Relaxed structures from a DFT study of these cases, among others:
- a bilayer of SnSSe (S-Sn-Se from the bottom) on SnS2 in AbC AcB stacking; sites lettered from the bottom, anions in capitals, strained to a common lattice
- a bilayer of SnSSe (S-Sn-Se from the bottom) on SnS2 in AbC BaC stacking; sites lettered from the bottom, anions in capitals, strained to a common lattice
- a bilayer of SnSSe (S-Sn-Se from the bottom) on SnS2 midway between AbC AcB and AbC BaC stacking; sites lettered from the bottom, anions in capitals, strained to a common lattice
- a bilayer of SnSSe (S-Sn-Se from the bottom) on SnS2 in AbC CbA stacking; sites lettered from the bottom, anions in capitals, strained to a common lattice
- a bilayer of SnSSe (S-Sn-Se from the bottom) on SnS2 sliding from AbC AcB to AbC BaC stacking; sites lettered from the bottom, anions in capitals, strained to a common lattice
- a bilayer of SnSSe (S-Sn-Se from the bottom) on SnS2 with its upper layer shifted 1/6 of the cell's long diagonal from AbC CbA stacking; sites lettered from the bottom, anions in capitals, strained to a common lattice
- a bilayer of SnSSe (S-Sn-Se from the bottom) on SnS2 with its upper layer shifted 5/12 of the cell's long diagonal from AbC CbA stacking; sites lettered from the bottom, anions in capitals, strained to a common lattice
- a bilayer of SnSSe (S-Sn-Se from the bottom) on SnS2 with its upper layer shifted 7/12 of the cell's long diagonal from AbC CbA stacking; sites lettered from the bottom, anions in capitals, strained to a common lattice

They can include metastable forms, forms that only their symmetry keeps from distorting, and reference structures, such as a clean host or a free molecule. Many lattices were held, and may come from another functional.

A free-standing sheet (1 S, 1 Se and 1 Sn atoms), relaxed in r2SCAN+rVV10:
3
Lattice="3.1994 -1.8472 0 3.1994 1.8472 0 0 0 18" pbc="T T F"
S 0 0 7.463
Sn 2.133 0 8.923
Se 4.266 0 10.537

A free-standing sheet (3 S, 1 Se and 2 Sn atoms), relaxed in r2SCAN+rVV10:
6
Lattice="3.1994 -1.8472 0 3.1994 1.8472 0 0 0 24" pbc="T T F"
S 0 0 7.117
Sn 2.133 0 8.572
S 4.266 0 10.026
S 4.266 0 13.808
Sn 2.133 0 15.269
Se 0 0 16.883

A free-standing sheet (3 S, 1 Se and 2 Sn atoms), relaxed in r2SCAN+rVV10 with the layers' lateral shift held:
6
Lattice="3.1994 -1.8472 0 3.1994 1.8472 0 0 0 24" pbc="T T F"
S 0.006 0 7.264
Sn 2.136 0 8.718
S 4.257 0 10.173
S 5.34 0 13.661
Sn 3.197 0 15.122
Se 1.062 0 16.736

A free-standing sheet (3 S, 1 Se and 2 Sn atoms), relaxed in r2SCAN+rVV10:
6
Lattice="3.1994 -1.8472 0 3.1994 1.8472 0 0 0 24" pbc="T T F"
S 0 0 7.486
Sn 2.133 0 8.94
S 4.266 0 10.395
S 0 0 13.44
Sn 4.266 0 14.901
Se 2.133 0 16.514

A free-standing sheet (3 S, 1 Se and 2 Sn atoms), relaxed in r2SCAN+rVV10 with the layers' lateral shift held:
6
Lattice="3.1994 -1.8472 0 3.1994 1.8472 0 0 0 24" pbc="T T F"
S 6.394 0 7.448
Sn 2.131 0 8.902
S 4.273 0 10.357
S 0.533 0 13.477
Sn 4.799 0 14.938
Se 2.666 0 16.551

A free-standing sheet (3 S, 1 Se and 2 Sn atoms), relaxed in r2SCAN+rVV10 with the layers' lateral shift held:
6
Lattice="3.1994 -1.8472 0 3.1994 1.8472 0 0 0 24" pbc="T T F"
S 6.397 0 7.417
Sn 2.132 0 8.871
S 4.269 0 10.325
S 1.071 0 13.508
Sn 5.331 0 14.97
Se 3.196 0 16.583

A free-standing sheet (3 S, 1 Se and 2 Sn atoms), relaxed in r2SCAN+rVV10 with the layers' lateral shift held:
6
Lattice="3.1994 -1.8472 0 3.1994 1.8472 0 0 0 24" pbc="T T F"
S 0.001 0 7.455
Sn 2.133 0 8.908
S 4.265 0 10.363
S 1.608 0 13.471
Sn 5.863 0 14.932
Se 3.727 0 16.546

A free-standing sheet (3 S, 1 Se and 2 Sn atoms), relaxed in r2SCAN+rVV10:
6
Lattice="3.1994 -1.8472 0 3.1994 1.8472 0 0 0 24" pbc="T T F"
S 0 0 7.496
Sn 2.133 0 8.949
S 4.266 0 10.403
S 2.133 0 13.43
Sn 0 0 14.891
Se 4.266 0 16.505

A free-standing sheet (3 S, 1 Se and 2 Sn atoms), relaxed in r2SCAN+rVV10 with the layers' lateral shift held:
6
Lattice="3.1994 -1.8472 0 3.1994 1.8472 0 0 0 24" pbc="T T F"
S 6.394 0 7.269
Sn 2.13 0 8.723
S 4.273 0 10.178
S 3.189 0 13.656
Sn 1.07 0 15.117
Se 5.339 0 16.731

A free-standing sheet (1 S, 1 Se and 1 Sn atoms), relaxed in rev-vdW-DF2:
3
Lattice="3.2177 -1.8577 0 3.2177 1.8577 0 0 0 18" pbc="T T F"
S 0 0 7.441
Sn 2.145 0 8.922
Se 4.29 0 10.559

A free-standing sheet (3 S, 1 Se and 2 Sn atoms), relaxed in rev-vdW-DF2:
6
Lattice="3.2177 -1.8577 0 3.2177 1.8577 0 0 0 24" pbc="T T F"
S 0 0 7.113
Sn 2.145 0 8.586
S 4.29 0 10.061
S 4.29 0 13.767
Sn 2.145 0 15.25
Se 0 0 16.888

A free-standing sheet (3 S, 1 Se and 2 Sn atoms), relaxed in rev-vdW-DF2 with the layers' lateral shift held:
6
Lattice="3.2177 -1.8577 0 3.2177 1.8577 0 0 0 24" pbc="T T F"
S 0.008 0 7.268
Sn 2.149 0 8.742
S 4.279 0 10.217
S 5.372 0 13.612
Sn 3.214 0 15.094
Se 1.067 0 16.732

A free-standing sheet (3 S, 1 Se and 2 Sn atoms), relaxed in rev-vdW-DF2:
6
Lattice="3.2177 -1.8577 0 3.2177 1.8577 0 0 0 24" pbc="T T F"
S 0 0 7.507
Sn 2.145 0 8.981
S 4.29 0 10.457
S 0 0 13.372
Sn 4.29 0 14.856
Se 2.145 0 16.492

A free-standing sheet (3 S, 1 Se and 2 Sn atoms), relaxed in rev-vdW-DF2 with the layers' lateral shift held:
6
Lattice="3.2177 -1.8577 0 3.2177 1.8577 0 0 0 24" pbc="T T F"
S 6.429 0 7.47
Sn 2.142 0 8.944
S 4.299 0 10.42
S 0.536 0 13.409
Sn 4.827 0 14.892
Se 2.681 0 16.529

A free-standing sheet (3 S, 1 Se and 2 Sn atoms), relaxed in rev-vdW-DF2 with the layers' lateral shift held:
6
Lattice="3.2177 -1.8577 0 3.2177 1.8577 0 0 0 24" pbc="T T F"
S 6.432 0 7.439
Sn 2.144 0 8.912
S 4.295 0 10.388
S 1.08 0 13.44
Sn 5.361 0 14.923
Se 3.212 0 16.561

A free-standing sheet (3 S, 1 Se and 2 Sn atoms), relaxed in rev-vdW-DF2 with the layers' lateral shift held:
6
Lattice="3.2177 -1.8577 0 3.2177 1.8577 0 0 0 24" pbc="T T F"
S 0.001 0 7.479
Sn 2.146 0 8.951
S 4.289 0 10.427
S 1.621 0 13.401
Sn 5.896 0 14.884
Se 3.745 0 16.522

A free-standing sheet (3 S, 1 Se and 2 Sn atoms), relaxed in rev-vdW-DF2:
6
Lattice="3.2177 -1.8577 0 3.2177 1.8577 0 0 0 24" pbc="T T F"
S 0 0 7.52
Sn 2.145 0 8.992
S 4.29 0 10.469
S 2.145 0 13.36
Sn 0 0 14.842
Se 4.29 0 16.48

A free-standing sheet (3 S, 1 Se and 2 Sn atoms), relaxed in rev-vdW-DF2 with the layers' lateral shift held:
6
Lattice="3.2177 -1.8577 0 3.2177 1.8577 0 0 0 24" pbc="T T F"
S 6.43 0 7.272
Sn 2.142 0 8.745
S 4.3 0 10.221
S 3.204 0 13.607
Sn 1.077 0 15.09
Se 5.372 0 16.728

A free-standing sheet (2 S and 1 Sn atoms), relaxed in optB86b-vdW:
3
Lattice="3.2117 -1.8543 0 3.2117 1.8543 0 0 0 17" pbc="T T F"
S 0 0 7.026
Sn 2.141 0 8.5
S 4.282 0 9.974

A free-standing sheet (1 S, 1 Se and 1 Sn atoms), relaxed in optB86b-vdW:
3
Lattice="3.2117 -1.8543 0 3.2117 1.8543 0 0 0 18" pbc="T T F"
S 0 0 7.441
Sn 2.141 0 8.922
Se 4.282 0 10.559

A free-standing sheet (3 S, 1 Se and 2 Sn atoms), relaxed in optB86b-vdW:
6
Lattice="3.2117 -1.8543 0 3.2117 1.8543 0 0 0 24" pbc="T T F"
S 0 0 7.117
Sn 2.141 0 8.591
S 4.282 0 10.066
S 4.282 0 13.762
Sn 2.141 0 15.245
Se 0 0 16.883

A free-standing sheet (3 S, 1 Se and 2 Sn atoms), relaxed in optB86b-vdW with the layers' lateral shift held:
6
Lattice="3.2117 -1.8543 0 3.2117 1.8543 0 0 0 24" pbc="T T F"
S 0.008 0 7.267
Sn 2.145 0 8.742
S 4.271 0 10.218
S 5.362 0 13.611
Sn 3.208 0 15.094
Se 1.065 0 16.732

A free-standing sheet (3 S, 1 Se and 2 Sn atoms), relaxed in optB86b-vdW:
6
Lattice="3.2117 -1.8543 0 3.2117 1.8543 0 0 0 24" pbc="T T F"
S 0 0 7.5
Sn 2.141 0 8.974
S 4.282 0 10.451
S 0 0 13.379
Sn 4.282 0 14.862
Se 2.141 0 16.499

A free-standing sheet (3 S, 1 Se and 2 Sn atoms), relaxed in optB86b-vdW with the layers' lateral shift held:
6
Lattice="3.2117 -1.8543 0 3.2117 1.8543 0 0 0 24" pbc="T T F"
S 6.417 0 7.463
Sn 2.139 0 8.938
S 4.291 0 10.414
S 0.535 0 13.415
Sn 4.818 0 14.899
Se 2.676 0 16.536

A free-standing sheet (3 S, 1 Se and 2 Sn atoms), relaxed in optB86b-vdW with the layers' lateral shift held:
6
Lattice="3.2117 -1.8543 0 3.2117 1.8543 0 0 0 24" pbc="T T F"
S 6.42 0 7.433
Sn 2.14 0 8.907
S 4.287 0 10.383
S 1.078 0 13.446
Sn 5.351 0 14.929
Se 3.206 0 16.567

A free-standing sheet (3 S, 1 Se and 2 Sn atoms), relaxed in optB86b-vdW with the layers' lateral shift held:
6
Lattice="3.2117 -1.8543 0 3.2117 1.8543 0 0 0 24" pbc="T T F"
S 0.001 0 7.471
Sn 2.142 0 8.944
S 4.281 0 10.421
S 1.617 0 13.408
Sn 5.885 0 14.891
Se 3.739 0 16.53

A free-standing sheet (3 S, 1 Se and 2 Sn atoms), relaxed in optB86b-vdW:
6
Lattice="3.2117 -1.8543 0 3.2117 1.8543 0 0 0 24" pbc="T T F"
S 0 0 7.512
Sn 2.141 0 8.985
S 4.282 0 10.462
S 2.141 0 13.367
Sn 0 0 14.85
Se 4.282 0 16.489

A free-standing sheet (3 S, 1 Se and 2 Sn atoms), relaxed in optB86b-vdW with the layers' lateral shift held:
6
Lattice="3.2117 -1.8543 0 3.2117 1.8543 0 0 0 24" pbc="T T F"
S 6.418 0 7.271
Sn 2.138 0 8.745
S 4.292 0 10.221
S 3.198 0 13.607
Sn 1.075 0 15.091
Se 5.362 0 16.729

A free-standing sheet (1 S, 1 Se and 1 Sn atoms), relaxed in LDA:
3
Lattice="3.1665 -1.8282 0 3.1665 1.8282 0 0 0 18" pbc="T T F"
S 0 0 7.46
Sn 2.111 0 8.924
Se 4.222 0 10.54

A free-standing sheet (3 S, 1 Se and 2 Sn atoms), relaxed in LDA:
6
Lattice="3.1665 -1.8282 0 3.1665 1.8282 0 0 0 24" pbc="T T F"
S 0 0 7.171
Sn 2.111 0 8.628
S 4.222 0 10.087
S 4.222 0 13.746
Sn 2.111 0 15.212
Se 0 0 16.829

A free-standing sheet (3 S, 1 Se and 2 Sn atoms), relaxed in LDA with the layers' lateral shift held:
6
Lattice="3.1665 -1.8282 0 3.1665 1.8282 0 0 0 24" pbc="T T F"
S 0.007 0 7.34
Sn 2.114 0 8.797
S 4.212 0 10.257
S 5.285 0 13.577
Sn 3.164 0 15.043
Se 1.051 0 16.66

A free-standing sheet (3 S, 1 Se and 2 Sn atoms), relaxed in LDA:
6
Lattice="3.1665 -1.8282 0 3.1665 1.8282 0 0 0 24" pbc="T T F"
S 0 0 7.624
Sn 2.111 0 9.082
S 4.222 0 10.544
S 0 0 13.29
Sn 4.222 0 14.76
Se 2.111 0 16.375

A free-standing sheet (3 S, 1 Se and 2 Sn atoms), relaxed in LDA with the layers' lateral shift held:
6
Lattice="3.1665 -1.8282 0 3.1665 1.8282 0 0 0 24" pbc="T T F"
S 6.326 0 7.576
Sn 2.108 0 9.033
S 4.233 0 10.496
S 0.529 0 13.339
Sn 4.75 0 14.808
Se 2.637 0 16.423

A free-standing sheet (3 S, 1 Se and 2 Sn atoms), relaxed in LDA with the layers' lateral shift held:
6
Lattice="3.1665 -1.8282 0 3.1665 1.8282 0 0 0 24" pbc="T T F"
S 6.328 0 7.543
Sn 2.11 0 9
S 4.228 0 10.462
S 1.065 0 13.372
Sn 5.275 0 14.841
Se 3.159 0 16.457

A free-standing sheet (3 S, 1 Se and 2 Sn atoms), relaxed in LDA with the layers' lateral shift held:
6
Lattice="3.1665 -1.8282 0 3.1665 1.8282 0 0 0 24" pbc="T T F"
S 0 0 7.59
Sn 2.112 0 9.045
S 4.221 0 10.508
S 1.597 0 13.325
Sn 5.801 0 14.794
Se 3.684 0 16.411

A free-standing sheet (3 S, 1 Se and 2 Sn atoms), relaxed in LDA:
6
Lattice="3.1665 -1.8282 0 3.1665 1.8282 0 0 0 24" pbc="T T F"
S 0 0 7.638
Sn 2.111 0 9.094
S 4.222 0 10.557
S 2.111 0 13.277
Sn 0 0 14.746
Se 4.222 0 16.362

A free-standing sheet (3 S, 1 Se and 2 Sn atoms), relaxed in LDA with the layers' lateral shift held:
6
Lattice="3.1665 -1.8282 0 3.1665 1.8282 0 0 0 24" pbc="T T F"
S 6.328 0 7.347
Sn 2.108 0 8.804
S 4.23 0 10.264
S 3.155 0 13.569
Sn 1.059 0 15.036
Se 5.285 0 16.653

A free-standing sheet (3 S, 1 Se and 2 Sn atoms), relaxed in r2SCAN+rVV10 with the layers' lateral shift held:
6
Lattice="3.1994 -1.8472 0 3.1994 1.8472 0 0 0 24" pbc="T T F"
S 3.198 1.841 7.352
Sn 2.132 -0.003 8.806
S 4.268 0.01 10.261
S 1.07 0.451 13.572
Sn 5.331 0.465 15.034
Se 3.197 0.469 16.648
